DFT results

At the PET-OMat-S (machine-learned potential) level, MoMgZn2 (P4/mmm) shows a wavenumber of the lowest-lying optical phonon at the Brillouin zone centre (negative if imaginary) of 98.33 cm-1.

At the GGA-PBEsol level, Cs4AuHCl2 (P2/m, No. 10) (+1% uniaxial strain along [010]) shows a wavenumber of the lowest-lying optical phonon at the Brillouin zone centre (negative if imaginary) of 23.92 cm-1.

According to PET-MAD-S 1.6+D3(BJ) (machine-learned potential), BeZn2Te3 (P3m1, No. 156) has a wavenumber of the lowest-lying optical phonon at the Brillouin zone centre (negative if imaginary) of 43.93 cm-1.

At the r2SCAN meta-GGA level, Hg3BiClI2 (Pm) (on the lattice of Cd3BiClI2) (remark: doubtful) shows a wavenumber of the lowest-lying optical phonon at the Brillouin zone centre (negative if imaginary) of -38.78 cm-1.

According to PET-OMat-S+D3(BJ) (machine-learned potential), HfTiO4 (I4_1md, No. 109) (+3.6% uniaxial strain along [001]) has a wavenumber of the lowest-lying optical phonon at the Brillouin zone centre (negative if imaginary) of -51.76 cm-1.

At the SevenNet-0 (machine-learned potential) level, PdZn2 (P-3m1, No. 164) shows a wavenumber of the lowest-lying optical phonon at the Brillouin zone centre (negative if imaginary) of 76.90 cm-1.

At the HISS level, YNbN2 (P6_3/mmc, No. 194) (+4.5% biaxial strain in the (0001) plane, other dimensions held) shows a wavenumber of the lowest-lying optical phonon at the Brillouin zone centre (negative if imaginary) of 105.7 cm-1.

At the PET-OMat-S (machine-learned potential) level, Ca4Pd4MgZn (C2/m, No. 12) shows a wavenumber of the lowest-lying optical phonon at the Brillouin zone centre (negative if imaginary) of 64.74 cm-1.

At the DFT-LDA level, ScI3 (R-3, No. 148) (+3% biaxial strain in the (0001) plane, other dimensions held) shows a wavenumber of the lowest-lying optical phonon at the Brillouin zone centre (negative if imaginary) of 41.71 cm-1.

According to PET-OMat-S (machine-learned potential), AgCuGa2O4 (P-6m2, No. 187) (-1.2% biaxial strain in the (0001) plane) has a wavenumber of the lowest-lying optical phonon at the Brillouin zone centre (negative if imaginary) of 42.29 cm-1.

At the DFT-LDA level, KVCl6 (R-3, No. 148) shows a wavenumber of the lowest-lying optical phonon at the Brillouin zone centre (negative if imaginary) of 70.14 cm-1.

According to r2SCAN meta-GGA, InGaPSb (R3m) (on the lattice of InAlPSb) has a wavenumber of the lowest-lying optical phonon at the Brillouin zone centre (negative if imaginary) of 34.85 cm-1.

At the r2SCAN meta-GGA level, CdCN2 (R-3m) (-0.5% biaxial strain in the (0001) plane) shows a wavenumber of the lowest-lying optical phonon at the Brillouin zone centre (negative if imaginary) of 196.9 cm-1, an average electronic part of the relative permittivity of 4.150, a direction-averaged n(0) of 2.037 and a birefringence Δn (ne − no) of 0.652.

According to PET-OMat-S (machine-learned potential), Hf2ZnN (R-3m, No. 166) (+1.2% biaxial strain in the (0001) plane) has a wavenumber of the lowest-lying optical phonon at the Brillouin zone centre (negative if imaginary) of 104.7 cm-1.

At the GGA-PBEsol level, Cd3Se2Te (Imm2, No. 44) shows a wavenumber of the lowest-lying optical phonon at the Brillouin zone centre (negative if imaginary) of 35.59 cm-1.

At the PET-OMAD-S (machine-learned potential) level, TiPdAu (I4mm, No. 107) (-1% biaxial strain in the (110) plane) shows a wavenumber of the lowest-lying optical phonon at the Brillouin zone centre (negative if imaginary) of 134.7 cm-1.